DFT results

- Au2InGe3As (Pmma), (001) surface, sites: 1: RPA, on RPBE's structures adsorption energy of OH in the random phase approximation 0.99 eV
- Au$_{2}$Ge$_{3}$Si$_{2}$ (#51), (001) surface, sites: 1: RPA, on RPBE's structures adsorption energy of OH in the random phase approximation 0.83 eV
- Pd-Cu-Au-Sn compound Pd$_{3}$Cu$_{2}$Au$_{4}$Sn (#65), (010) surface, sites: 1: RPA, on RPBE's structures adsorption energy of OH in the random phase approximation 1.03 eV
- PdRhTe2 (P-3m1), (01-11) surface, sites: 1: RPA, on RPBE's structures adsorption energy of OH in the random phase approximation 0.99 eV